First-principles data

- SiO2(101) (α-cristobalite, 4.9 single silanols/nm²), reaction O-AlEt2* + NH2 → O-AlEt(CH2CH2)* + NH3 (hydrogen abstraction by a radical; following O-H* + AlEt3 → O-AlEt2* + C2H6; the grafted Al is bonded to one O and one OH of the surface), slab area 1.63 nm² per cell: HSE06-D3(BJ)//r²SCAN+rVV10 (remark: not checked against measurements; no other adsorption site was searched) energy of adsorption of the unreacted species (exothermic taken as negative) -0.58 eV
- Cl-terminated Si(100)-(2×1), one Cl per dimer atom, etch step (*O)2(*SiCl)SiCl + HCl(g) → (*O)2SiCl2 + *SiHCl (HCl breaking the Si-Si dimer bond; O inserted in two of its back bonds), 1.18 nm^2 surface supercell: ωB97M-V//r²SCAN+rVV10 (remark: not checked against measurements) adsorption energy of the unreacted molecule (negative = exothermic) -0.14 eV, ΔE_rxn (separated reactants → product) -0.91 eV
- otherwise H-saturated Si(001)(2×1), reaction Ge2H6(g) → GeH3* + GeH3* (dissociative adsorption; GeH3 goes to the Si atom and GeH3 to the Ge atom) at the two atoms of one dimer (bare Si and bare Ge), periodic surface cell, 2.36 nm²: HSE06-D3(BJ)//r²SCAN+rVV10 (remark: not checked against measurements) precursor-state adsorption energy before reaction (negative = bound) -0.70 eV, E(product, best site found) − E(separated reactants) -2.64 eV
- bare rutile TiO2(110), reaction SiMe3(NMe2) → SiMe3* + NMe2* (dissociative adsorption), periodic surface cell, 1.15 nm²: HSE06-D3(BJ)//r²SCAN+rVV10 (remark: not checked against measurements; sensitive to the slab's thickness) precursor-state adsorption energy before reaction (negative = bound) -1.32 eV, reaction energy ΔE, separated reactants → product -2.26 eV
- β-Si3N4(0001) with 6.0 NH2 and 6.0 NH per nm², reaction Hf-N-H* + Ti(NMe2)4 → Hf-N-Ti(NMe2)3* + HNMe2 (next cycle's ligand exchange; following N-H* + HfCl4 → N-HfCl3* + HCl and then N-HfCl3* + NH3 → N-HfCl2(NH2)* + HCl and then N-HfCl2(NH2)* + NH3 → N-HfCl(NH2)2* + HCl and then N-HfCl(NH2)2* + NH3 → N-Hf(NH2)3* + HCl; the grafted Hf is bonded to one N and two NH2 of the surface), 1.50 nm² cell: rev-vdW-DF2//r²SCAN+rVV10 (remark: not checked against measurements) precursor-state adsorption energy before reaction (negative = bound) -0.57 eV, net reaction energy including product desorption, from separated reactants to separated products -0.31 eV, best-site reaction energy including product desorption, from separated reactants to separated products (best of the sites found) -0.53 eV, E_rxn with the gaseous product still adsorbed, relative to the separated reactants -0.69 eV, desorption energy of the volatile product 0.38 eV
- Si(001)-(2×1)-H surface, one C atom located just below the surface reaction site, reaction SiH4(g) + H* → SiH3* + H2(g) (exchange with a surface group; the molecule's Si atom gives one of its own H atoms to the leaving group, and takes the surface's) at a surface Si atom, periodic surface cell, 2.36 nm²: ωB97M-V//r²SCAN+rVV10 with a CCSD(T) cluster correction (remark: not checked against measurements) precursor-state adsorption energy before reaction (negative = bound) -0.27 eV, net reaction energy including product desorption, from separated reactants to separated products -0.10 eV, E_rxn with the gaseous product still adsorbed, relative to the separated reactants -0.16 eV, desorption energy of the volatile product 0.06 eV
- hydroxylated α-Al2O3 substrate, (0001) face, bridging OH site density 15.3 nm⁻², reaction O-H* + BCl3 → O-BCl2* + HCl (first ligand exchange), periodic surface cell, 1.37 nm²: HSE06-D3(BJ)//r²SCAN+rVV10 (remark: not checked against measurements) precursor-state adsorption energy before reaction (negative = bound) -1.65 eV
- Cl-terminated Ge(100)-(2×1), one Cl per dimer atom, etch step H(g) → H (on its neighbour Ge), with the surface's Ge-Ge parted (the first reaction of H• near the Ge-Ge back bond of (*Ge)2(*GeCl)GeCl), 1.28 nm^2 surface supercell: r²SCAN+rVV10 (remark: not checked against measurements) adsorption energy of the unreacted molecule (negative = exothermic) -0.07 eV, ΔE_rxn (separated reactants → product) -1.09 eV